Crystal & System & Theory & Remark & 0 K thermochemical limit for the reaction [eV] \\
\hline
gas-phase ion-pair formation e⁻ + BH2(NMe2) → BH2⁻ + NMe2⁺ (rearranged) + e⁻ & - & B2GP-PLYP-D3(BJ)//ωB97X-D3(BJ) & not checked against measurements; a ground state's spin is unsure & 11.19 \\
the gas-phase dissociative electron attachment e⁻ + MoO2H(iPr-amd) → MoO2(iPr-amd) + H⁻ & iPr-amd: N,N'-diisopropylacetamidinato & B2GP-PLYP-D3(BJ)//ωB97X-D3(BJ) & not checked against measurements & 1.99 \\
gas-phase dissociative electron attachment e⁻ + TePhCl → TeCl⁻ + Ph & - & CCSD(T)//ωB97X-D3(BJ) & not checked against measurements & 0.40 \\
the gas-phase dissociative ionization e⁻ + GeH3(SMe) → GeH3 + SMe⁺ (rearranged) + 2 e⁻ & - & CCSD(T)//ωB97X-D3(BJ) & not checked against measurements & 11.03 \\
gas-phase dissociative ionization e⁻ + BMe3(PMe3) → BMe2(PMe3)⁺ + CH3 + 2 e⁻ & - & r²SCAN-D4//ωB97X-D3(BJ) & not checked against measurements & 8.14 \\
gas-phase dissociative electron attachment e⁻ + Cu(hfac)2 → Cu(hfac)⁻ + hfac & hfac: hexafluoroacetylacetonato & PBE0-D3(BJ)//ωB97X-D3(BJ) & not checked against measurements & 1.77 \\
gas-phase dissociative ionization e⁻ + LaCl2(NEt2) → LaCl(NEt2) + Cl⁺ + 2 e⁻ & - & PBE0-D3(BJ)//ωB97X-D3(BJ) & not checked against measurements & 18.26 \\
gas-phase ion-pair formation e⁻ + CoCp(CO)(NMe3) → CoCp(CO)⁻ + NMe3⁺ + e⁻ & - & PBE0-D3(BJ)//ωB97X-D3(BJ) & not checked against measurements; a ground state's spin is unsure & 7.35 \\
gas-phase dissociative electron attachment e⁻ + LaCl2(OSiMe3) → LaCl(OSiMe3) + Cl⁻ & - & r²SCAN-D4//ωB97X-D3(BJ) & not checked against measurements & 1.66 \\
gas-phase dissociative ionization e⁻ + CrO2(OH)(OiPr) → CrO(OH)(OiPr)⁺ + O + 2 e⁻ & - & B2GP-PLYP-D3(BJ)//ωB97X-D3(BJ) & not checked against measurements; the double hybrid and the other functionals disagree; spin-contaminated & 15.39 \\
gas-phase dissociative electron attachment e⁻ + Ti(NHtBu)(OMe)3 → Ti(NHtBu)(OMe)2⁻ + OCH3 & - & r²SCAN-D4//ωB97X-D3(BJ) & not checked against measurements; a ground state's spin is unsure & 4.17 \\
the gas-phase dissociative ionization e⁻ + Ni(OH)(dmap) → Ni(dmap)⁺ + OH + 2 e⁻ & dmap: 1-dimethylamino-2-propoxo & r²SCAN-D4//ωB97X-D3(BJ) & not checked against measurements & 10.50 \\
the gas-phase dissociative ionization e⁻ + AsH(NEtMe)2 → AsH(NEtMe)⁺ + NEtMe + 2 e⁻ & - & r²SCAN-D4//ωB97X-D3(BJ) & not checked against measurements & 8.67 \\
MoF2Cl3⁺ formation from gas-phase MoF2Cl4 (e⁻ + MoF2Cl4 → MoF2Cl3⁺ + Cl + 2e⁻) & - & CCSD(T)//ωB97X-D3(BJ) & not checked against measurements; some of this molecule's thresholds have a large triples correction & 10.80 \\
the gas-phase dissociative electron attachment e⁻ + SeMe(NiPr2) → SeMe + NiPr2⁻ & - & B2GP-PLYP-D3(BJ)//ωB97X-D3(BJ) & not checked against measurements & 1.23 \\
the gas-phase dissociative ionization e⁻ + NiCl2(SMe2) → NiCl2 + Me2S⁺ + 2 e⁻ & - & CCSD(T)//ωB97X-D3(BJ) & not checked against measurements & 9.77 \\
gas-phase ion-pair formation e⁻ + NbCl4(OtBu) → NbCl4⁻ + OtBu⁺ (rearranged) + e⁻ & - & r²SCAN-D4//ωB97X-D3(BJ) & not checked against measurements & 6.97 \\
gas-phase ion-pair formation e⁻ + SiCpF3 → SiF3⁻ + Cp⁺ + e⁻ & - & CCSD(T)//ωB97X-D3(BJ) & not checked against measurements & 9.56 \\
TaCl4(CF3COCHCOCF3) + e⁻ → TaCl4 + [CF3COCHCOCF3]⁺ (rearranged) + 2 e⁻, gas phase & hfac: hexafluoroacetylacetonato & B2GP-PLYP-D3(BJ)//ωB97X-D3(BJ) & not checked against measurements & 14.55 \\
gas-phase ion-pair formation e⁻ + Ti(NMe2)3(OSiH3) → Ti(NMe2)2(OSiH3)⁻ + NMe2⁺ (rearranged) + e⁻ & - & B2GP-PLYP-D3(BJ)//ωB97X-D3(BJ) & not checked against measurements; a ground state's spin is unsure & 9.16 \\
gas-phase dissociative ionization e⁻ + ZnMe2(NCMe) → ZnMe2 + MeCN⁺ + 2 e⁻ & NCMe: acetonitrile & CCSD(T)//ωB97X-D3(BJ) & not checked against measurements & 12.35 \\
gas-phase e⁻ + AsCl2(hmds) → [AsCl2]⁺ + hmds + 2 e⁻ (dissociative electron-impact ionization) & hmds: bis(trimethylsilyl)amido & ωB97M-V//ωB97X-D3(BJ) & not checked against measurements & 11.81 \\
the gas-phase dissociative ionization e⁻ + Ru(CO)3(PH3) → Ru(CO)3⁺ + PH3 + 2 e⁻ & - & CCSD(T)//ωB97X-D3(BJ) & not checked against measurements; a large triples correction & 9.13 \\
gas-phase dissociative ionization e⁻ + FeCpH(CO) → FeCpH⁺ (rearranged) + CO + 2 e⁻ & - & CCSD(T)//ωB97X-D3(BJ) & not checked against measurements; some of this molecule's thresholds have a large triples correction & 8.95 \\
gas-phase ion-pair formation e⁻ + NbF5(NMe3) → NbF5⁻ + NMe3⁺ + e⁻ & - & r²SCAN-D4//ωB97X-D3(BJ) & not checked against measurements & 7.17 \\
gas-phase ion-pair formation e⁻ + PH2(hmds) → PH2⁻ + hmds⁺ (rearranged) + e⁻ & hmds: bis(trimethylsilyl)amido & ωB97M-V//ωB97X-D3(BJ) & not checked against measurements & 7.77 \\
gas-phase dissociative ionization e⁻ + AsMe2(NEt2) → AsMe(NEt2) + CH3⁺ + 2 e⁻ & - & ωB97M-V//ωB97X-D3(BJ) & not checked against measurements & 12.32 \\
the gas-phase dissociative electron attachment e⁻ + V(vinyl)4 → V(vinyl)3 + C2H3⁻ & - & r²SCAN-D4//ωB97X-D3(BJ) & not checked against measurements & 1.76 \\
gas-phase ion-pair formation e⁻ + Ta(NtBu)(NMe2) → Ta(NtBu)⁻ + NMe2⁺ (rearranged) + e⁻ & - & r²SCAN-D4//ωB97X-D3(BJ) & not checked against measurements & 9.12 \\
gas-phase dissociative ionization e⁻ + Zr(OMe)4(SMe2) → Zr(OMe)3(SMe2) + OCH3⁺ (rearranged) + 2 e⁻ & - & B2GP-PLYP-D3(BJ)//ωB97X-D3(BJ) & not checked against measurements & 12.09 \\
gas-phase dissociative electron attachment e⁻ + Sc(OH)(OiPr)2 → Sc(OiPr)2 + OH⁻ & - & PBE0-D3(BJ)//ωB97X-D3(BJ) & not checked against measurements & 3.63 \\
reaction Co(OAc)3(g) + e⁻ → Co(OAc)2⁺(g) + OAc⁻(g) + e⁻ & - & B2GP-PLYP-D3(BJ)//ωB97X-D3(BJ) & not checked against measurements; an electronic state is unsure & 7.54 \\